Computed values

| formula | system | functional | remark | result |
|---|---|---|---|---|
| tetragonal P4mm BaTiO3(001) ferroelectric capacitor with Pt(001) electrodes under short-circuit boundary conditions | 17 cation planes with TiO2 outermost, ε_biaxial = -1%, Pt in the fcc structure strained to the film's in-plane cell, sharp-interface monodomain model | PBEsol with a finer k-mesh on r²SCAN+rVV10 geometries | the same calculation in HSE06 missed its lab check; sensitive to the k-mesh; carriers spilled into the film in r2SCAN+rVV10, so barriers and fields reflect a pinned band edge, not the interface | electron barrier (interface that the polarization points away from) 0.37 eV; electron barrier (interface that the polarization points toward) -0.20 eV; hole barrier (interface that the polarization points away from) 1.46 eV; hole barrier (interface that the polarization points toward) 2.03 eV |
| wurtzite AlN with La on 8.33% of the cation sites | (0001) film at 0% biaxial strain, one quasi-random Al44La4N48 cell, single domain | r²SCAN+rVV10 | not checked against measurements | piezoelectric constant e33 1.50 C/m²; piezoelectric constant e31 -0.59 C/m²; piezoelectric constant e15 -0.44 C/m²; piezoelectric constant e31,f of a clamped film -1.07 C/m² |
| gaseous MoCp(OMe)⁺ | quartet, cation of: (cyclopentadienyl)(methoxo)molybdenum | r²SCAN-D4//ωB97X-D3(BJ) | the doublet is spin-contaminated, so the true gap may differ much | electronic energy of the doublet relative to the quartet 0.50 eV |
| densified amorphous SiO2 | one triplet O2 molecule, at one cell's lowest site, centred 2.8 Å from the nearest atom of the undisturbed glass, closest contact O to O 2.69 Å | r²SCAN on r²SCAN+rVV10 geometries | not checked against measurements; the glass is a bond-switching model; the search can miss sites where the gas takes an electron or reacts | solution energy (from the free gas, negative if bound) 0.15 eV |